Computed values

crystal	space group	case	functional	remark	result
D022 TaNi3	I4/mmm	-	LDA	-	average DOS within approximately ±0.2 eV of the Fermi level 0.369 states/eV per atom; avg. Fermi velocity v_F 4.450 10⁵ m/s
Rb₂RhCo₂S₄	Fmmm, orthorhombic	(110) slab, 9.8 Å film	LDA	-	largest atomic spin magnetic moment 1.865 μ_B
ordered NbWS₁.₅Se₂.₅	Pm, monoclinic	point defect Vac_Se (q = 0) (site 3 of 5), 24-atom cell	rev-vdW-DF2	-	average DOS within approximately ±0.4 eV of the Fermi level 0.441 states/eV per atom
MgTiTa₂O₈	C2, monoclinic	point defect Bi_Ti, 1 in 4	r²SCAN	-	substitution energy 8.23 eV
epsilon-gallium monoselenide	-	point defect B_Se (site 1 of 2), 1 in 16	BEEF-vdW	-	substitution energy 3.98 eV
Mo4SSe3Te4	P1	neutral Te vacancy (site 2 of 4), 24-atom cell, from the pure elements	vdW-DF3-opt1	doubtful: it includes the strain energy of another functional's geometry	formation energy E_f 2.33 eV
VCuGa₂	P4/mmm, tetragonal	point defect Va_Cu (q = 0), 32-atom cell	LDA	-	average DOS within approximately ±0.4 eV of the Fermi level 0.455 states/eV per atom
Fe₅PtPd₂Ni₂	P4mm, tetragonal	point defect Pb_Pd (site 1 of 2), 25% Pb	r2SCAN+rVV10	-	average DOS within approximately ±0.4 eV of the Fermi level 0.658 states/eV per atom; spin polarization near the Fermi level -55.47 %; total magnetic moment per cell 34.46 μ_B; largest atomic spin magnetic moment 3.218 μ_B
GeO	Imm2	sheet, 2 layers	HSE	-	calculated band gap E_g 3.44 eV
In₅As₃S₃	Pm, monoclinic	point defect Vac_As (q = 0) (site 2 of 2), 33-atom cell, from the pure elements	GGA-PBEsol	-	formation energy E_f 2.24 eV
Nb₂V₃Fe	P6₃/mmc, hexagonal	-	GGA-PBEsol	-	K_0 217 GPa
BaRhPtIn₂	P4/nmm, tetragonal	point defect Vac_Rh (q = 0), 30-atom cell	r²SCAN	-	average DOS within approximately ±0.4 eV of the Fermi level 0.503 states/eV per atom
WPt₂	P6/mmm, hexagonal	-	r²SCAN	-	calculated density 20.63 g cm⁻³; average nearest-neighbour interatomic distance 2.611 Å; mean interatomic distance between tungsten and its 14 nearest neighbouring atoms 2.872 Å
NbRu₃Ni₂Al₄	Amm2, orthorhombic	(010) slab, 8.4 Å film	HSE	doubtful: it includes the strain energy of another functional's geometry	γ_surf 2.28 J m-2
Co₈NiPt₂	Cm, monoclinic	-	SOGGA	-	calculated band gap E_g 0.00 eV
Nb3SiN	Cmcm	-	HISS	-	average DOS within approximately ±0.2 eV of the Fermi level 0.284 states/eV per atom